When ZnSe (#194) is calculated with PBE+D3, the energy relative to zinc blende is 293.4 meV/atom.
When GaAl5P3As3 (#156) (+2% equibiaxial strain in (0001), other strain components zero) is calculated with DFT (LDA), the harmonic mean of the directional hole effective masses is 0.261 mₑ, the E_strain is 10.17 meV/atom and the average in-plane normal stress (+ tensile, − compressive) is 3.699 GPa.
When Cd2Mn2SeTe3 (#8) (+4.5% equibiaxial strain in (001), other strain components zero) is calculated with DFT (LDA), the net spin moment is 1.25 μ_B/atom.
When AgInSn (#8) (+1% (010) biaxial strain) is calculated with RPBE, the calculated electronic band gap is 0.00 eV.